bare Mo(110) surface, reaction Hf(NO3)4 → HfN4O12* (scission of its N-O bond), supercell area of 1.12 nm² by RPBE//r2SCAN+rVV10 (remark: not checked against measurements; other bonds change too) => ΔE, separated reactants → adsorbed products -6.42 eV
bare Cu(111) surface, reaction HfCp2Cl2 → Hf(C5H5)2Cl* + Cl* (HfCp2Cl2 = dichlorobis(cyclopentadienyl)hafnium) at a full inhibitor layer of acetic acid (bound by AcOH → C2H3O2* + ½ H2; 6.7 per nm²), less one molecule per cell,, supercell area of 1.48 nm² by optB88-vdW//r2SCAN+rVV10 (remark: not checked against measurements; a product has no bond to the surface, and might desorb; the inhibitors move aside, over an unknown barrier) => ΔE, separated reactants → adsorbed products 0.67 eV
decomposition of adsorbed CH₃CH to adsorbed CH₃ and adsorbed CH on the Ru(101̄5) surface by optB88-vdW//rev-vdW-DF2 (remark: not checked against measurements) => reaction energy at infinite separation of the adsorbed species -0.51 eV
CH₂CH₂CH₂C(ads) → CHCH₂CH₂C(ads) + H(ads) on the Ir(111) surface by r2SCAN+rVV10//rev-vdW-DF2 (remark: not checked against measurements) => reaction energy at infinite separation of the adsorbed species -0.03 eV
H-elimination step cyclo[C(CH₃)CH₂CH₂CH₂CH₂]* → cyclo[C(CH₃)CH₂CH₂CH₂CH]* + H* on an Rh(111) slab by rev-vdW-DF2 (remark: not checked against measurements) => reaction energy at infinite separation of the adsorbed species -0.51 eV
bare (100) face of TiN, reaction MoOF4 → MoF4* + O*, supercell area of 1.16 nm² by optB88-vdW//r2SCAN+rVV10 (remark: not checked against measurements) => ΔE, separated reactants → adsorbed products -3.61 eV
amorphous SiO2 with 4.1 OH per nm², reaction O-H* + Hf(NMe2)4 → O-Hf(NMe2)3* + HNMe2 (Hf(NMe2)4 = tetrakis(dimethylamido)hafnium) at a full inhibitor layer of butyl(dimethylamino)dimethylsilane (bound by SiMe2(nBu)(NMe2) + H* → SiC6H15* + C2H7N; 2.1 per nm²), 1.45 nm² cell by optB88-vdW//r2SCAN+rVV10 (remark: not checked against measurements; one patch of a glass that a learned potential made; the slab has a lower form) => ΔE, separated reactants → adsorbed products -1.21 eV, reaction energy to the fully separated products, referenced to the separated reactants -0.71 eV
adsorbed Si₂H₆ + adsorbed Cl → adsorbed SiH₃SiH₂ + adsorbed HCl on Si-terminated tetragonal MoSi₂(112) by optB88-vdW//rev-vdW-DF2 (remark: not checked against measurements) => reaction energy at infinite separation of the adsorbed species 0.66 eV
the reaction CH3CH2I* → C2H5* + I* on Ni(111) by optB88-vdW//rev-vdW-DF2 (remark: not checked against measurements) => reaction energy at infinite separation of the adsorbed species -1.04 eV
Al(CH₃)I₂* → AlI₂* + CH₃* reaction on aluminum-terminated γ-TiAl(110) by RPBE//rev-vdW-DF2 (remark: this method puts whole depositions too far uphill) => reaction energy at infinite separation of the adsorbed species 0.06 eV
the reaction SiBrI* → SiI* + Br* on Si-terminated C54-TiSi2(111) by rev-vdW-DF2 (remark: not checked against measurements) => reaction energy at infinite separation of the adsorbed species -0.03 eV
the reaction SiH3SiH2* → SiH3* + SiH2* on W(110) by RPBE//rev-vdW-DF2 (remark: not checked against measurements; an adsorbate has partly split) => reaction energy at infinite separation of the adsorbed species -0.16 eV
the reaction (Cp)* → CHCHCHCHCH* on Al/Rh-terminated RhAl(110) by r2SCAN+rVV10//rev-vdW-DF2 (remark: not checked against measurements) => reaction energy at infinite separation of the adsorbed species 0.92 eV